* free-standing (100) slab of monoclinic (P21/c) HfO₂ with 6 cation layers, 1 O per face in a 27 Å² surface unit cell, each replaced with 2 Cl: LDA on r²SCAN+rVV10 geometries (remark: not checked against measurements) surface energy per unit area (mean of both faces, relative to the crystal and free HCl and H2O at 0 K) 1.1 J m⁻², relative energy (references: monoclinic P21/c bulk, free HCl and free H₂O, 0 K) 324.9 meV per cation, reaction energy relative to the bare film per O replaced by 2 Cl, consuming HCl and releasing H₂O (negative if favorable) -1.506 eV, absolute electrostatic potential energy difference between the vacuum regions on either side of the slab 0.00 eV
* a free-standing (110) film of 6 cation layers cut from tetragonal (P42/nmc) ZrO2, indexed on a 3.6 × 3.6 × 5.2 Å cell, at +3% biaxial strain, bare, held to its symmetry: r²SCAN+rVV10 (remark: not checked against measurements; keeps its phase only while its symmetry is held) surface energy per unit area (mean of both faces, relative to the equally strained crystal) 2.3 J m⁻², relative energy (unstrained monoclinic P21/c bulk taken as zero) 806.3 meV per cation, E − E_min (E_min: lowest energy found for this film) 242 meV per cation, absolute electrostatic potential energy difference between the vacuum regions on either side of the slab 0.00 eV
* a free-standing (0001) film of 7 cation layers cut from α (corundum, R-3c) Al2O3, indexed on a 4.8 × 4.8 × 13.0 Å cell, 2×2 cell, bare: r²SCAN+rVV10 (remark: not checked against measurements) surface energy per unit area (mean of both faces) 2.1 J m⁻², energy relative to the bulk α (corundum, R-3c) phase 374.5 meV per cation, absolute electrostatic potential energy difference between the vacuum regions on either side of the slab 0.01 eV
* free-standing (110) slab of monoclinic (P21/c) Hf₀.₅Zr₀.₅O₂ with 8 cation layers, alternating Hf and Zr planes, 4 H₂O adsorbed per 38 Å² cell on each surface: r²SCAN+rVV10 (remark: this method missed its lab check) surface energy per unit area (mean of both faces, relative to the crystal and free H2O at 0 K) -0.6 J m⁻², [E(slab + n H₂O) − E(bare slab) − n E(H₂O)]/n -1.461 eV
* free-standing (100)-cut slab of Pbca TiO₂ (brookite) containing 6 layers of metal atoms, indexed with a = 9.2 Å, b = 5.4 Å, c = 5.1 Å, no adsorbates: HSE06 on r²SCAN+rVV10 geometries (remark: not checked against measurements) surface energy per unit area (mean of both faces) 1.0 J m⁻², absolute electrostatic potential energy difference between the vacuum regions on either side of the slab 0.00 eV
* freestanding AlN thin film with (10-10) orientation and 6 cation layers derived from the wurtzite structure (P63mc), (2×1) cell, 3 HF(ads)/31 Å² on each side: LDA on r²SCAN+rVV10 geometries (remark: not checked against measurements) surface energy per unit area (mean of both faces, relative to the crystal and free HF at 0 K) -1.7 J m⁻², E_rel (refs. bulk P63mc WZ and free HF, 0 K) -273.0 meV per cation, [E(slab + n HF) − E(bare slab) − n E(HF)]/n -2.672 eV
* orthorhombic zirconium disilicide (ZrSi₂) (space group No. 63), (011) surface plane, outer planes as cut: Zr/Si2/Zr/Si at depths of 0.0/0.5/1.0/1.2 Å, axes: 3.7 × 14.8 × 3.7 Å: rev-vdW-DF2 (remark: not checked against measurements) surface energy per unit area (at mid-range chemical potentials) 2.0 J m⁻², surface energy per unit area (Si-poor limit) 1.9 J m⁻², surface energy per unit area (Si-rich limit) 2.0 J m⁻²
* orthorhombic iridium monosilicide (IrSi) (space group No. 62), (001) surface plane, outer planes as cut: Ir/Si/Si/Ir at depths of 0.0/0.9/1.7/2.6 Å, axes: 5.6 × 3.3 × 6.3 Å: optB88-vdW//rev-vdW-DF2 (remark: not checked against measurements) surface energy per unit area 2.7 J m⁻²
* orthorhombic titanium monosilicide (TiSi) (space group No. 62), (101) surface plane, outer planes as cut: Ti/TiSi/Si/Si at depths of 0.0/1.0/1.4/2.2 Å, axes: 6.5 × 3.6 × 5.0 Å: rev-vdW-DF2 (remark: not checked against measurements) surface energy per unit area 2.5 J m⁻²